LAK gives interstitial C in a stack of orthorhombic Hf0.5Zr0.5O2 between TiN(111) electrodes with 5.6 more O per nm² (1.4 Å from the electrode's outer plane at interface 1, 6.3×10¹³ per cm²) (remark: one site in one model; the defect moves or rebonds away from this site) a number of electrons transferred from the defect to the electrode (Bader) of -0.71 and an atoms-in-molecules (AIM) net charge on the carbon atom of -2.12 e.
PBEsol gives the band of the O-H stretch of weakly hydrogen-bonded OH bonded to Si (2 modes per cell) at the reacting site before the step O-H* + SiPh(OMe)3 → O-SiPh(OMe)2* + MeOH on α-cristobalite SiO2(101) surface with 4.9 single silanol groups per nm² (1.6 nm² surface cell) (remark: such values missed their lab check in r2SCAN+rVV10) an intensity-weighted ⟨ν̃_harm⟩ of 3492 1/cm.
r²SCAN-D4//ωB97X-D3(BJ) gives the TiCl2(NSi2H6)⁻ + Cl dissociation channel of electron attachment to an isolated TiCl3(NSi2H6) molecule (remark: not checked against measurements) a 0 K thermochemical threshold energy of 2.66 eV.
r²SCAN+rVV10 predicts that the reaction Si-O + NH3 → Si-NH2 + H-O of one molecule with one Si-O bond in non-crystalline Al2SiO5 (at one 1.61 Å bond picked for a low transition state, with the attacked Si bonded to 4 O, and the leaving O to 1 Si and 1 Al at an angle of 122° to the bond, in the product) (remark: a learned potential made the glass; other bonds change too; the attacked bond doesn't fully break) has a distance of the departing oxygen atom from the attacked silicon atom of 1.75 angstrom, a separation between the Si under attack and the incoming molecule's N of 1.99 angstrom, a d(N_molecule–H_transferred) of 2.30 angstrom and a distance between the leaving-group oxygen and the transferring hydrogen of 0.97 angstrom.